Computed values

According to r2SCAN+rVV10, a (11-2) slab of ordered GeSe0.875S0.125 in Cc has a surface energy of 0.42 J m-2.
According to r²SCAN, the (111) surface of Ba2LaAlO5 in I4/mcm (remark: perhaps lowered by a distortion) has a surface energy of 0.42 J m-2.
At the r2SCAN+rVV10 level, a (10-11) slab of ordered Ge0.25Si0.75 in R-3m shows a surface energy of 1.59 J m-2.
At the r²SCAN level, a (201) slab of Nd8O9Se3 in P21/m shows a surface energy of 0.77 J m-2.